First-principles data

- 4H-SiC (P63mc), interstitial O, 4H polytype, charge +1, spin 1/2, about Cs symmetry, nucleus: Si with 4 C at 1.81 to 1.87 Å, 1.81 Å from the atom with the most spin, mean of 2 alike: HSE06 integrated spin magnetization in the atom's Voronoi volume 0.007 electrons, site-projected net spin of s character (PAW sphere) -0.004 electrons, integrated p spin density inside the atomic PAW sphere -0.012 electrons, d-orbital spin population in the atom's PAW sphere 0.012 electrons
- diamond cubic Si, interstitial hafnium, charge +1, spin 3/2, about Td symmetry, nucleus: Si with 4 Si at 2.35 to 2.36 Å, 6.1 Å from the atom with the most spin, mean of 24 alike: r2SCAN on HSE06 geometries integrated spin magnetization in the atom's Voronoi volume 0.012 electrons
- m-HfO$_{2}$, manganese substitutional on hafnium, charge +1, spin 2, about C1 symmetry, nucleus: Hf with 7 O at 2.04 to 2.22 Å, 3.1 Å from the atom with the most spin: r2SCAN on HSE06 geometries (remark: the ground state is unsure) integrated spin magnetization in the atom's Voronoi volume 0.003 electrons